Calculated properties

tetragonal La4Pd2Zn2BC (#139), +2.4% uniaxial strain along [100], other dimensions held by r2SCAN -> softest optical mode frequency at q = 0 (negative if unstable) 15.28 cm^-1
trigonal Sc-La-Pt-Al compound ScLaPt2Al2 (#164), at 8 GPa by HSE06 -> electronic density of states near the Fermi level (within about 0.2 eV) 0.431 states/eV per atom
Mg3Pd4In2 (P-3m1) by PBEsol (remark: without LO-TO splitting) -> top zone-centre optical mode 283 cm^-1
trigonal ZnIn2GeO6 (#164) by LDA -> cell volume per atom 12.1 Å3/atom
rhombohedral ordered AlP0.4As0.4Sb0.2 (#160) by PBEsol -> softest optical mode frequency at q = 0 (negative if unstable) 44.22 cm^-1
triclinic ordered KSbS0.5Se1.5 (#1) by PBEsol -> Debye temperature Θ_D from the average sound velocity 151.8 K
Sc2SiS (R-3m) by WC -> electronic density of states near the Fermi level (within about 0.2 eV) 0.325 states/eV per atom, average band velocity magnitude at E_F 4.246 10⁵ m/s
rhombohedral niobium tungsten carbide (NbW2C2) (#166) by PBEsol -> incompressibility 331 GPa
cubic Y-Ti-Pt-Pd compound YTiPtPd (#216) by vdW-DF2 -> softest optical mode frequency at q = 0 (negative if unstable) 50.09 cm^-1
hexagonal titanium cobalt germanide (TiCoGe) (#189), +3.6% biaxial strain in the (0001) plane, other dimensions held by PBEsol -> softest optical mode frequency at q = 0 (negative if unstable) -55.39 cm^-1
YTi2N3 (I4/mmm) by r2SCAN -> softest optical mode frequency at q = 0 (negative if unstable) 186.0 cm^-1
monoclinic ordered Mg0.25Cd0.25Hg0.25Zn0.25Te (#6) by MACE-MPA-0 (machine-learned potential) -> cell volume per atom 34.5 Å3/atom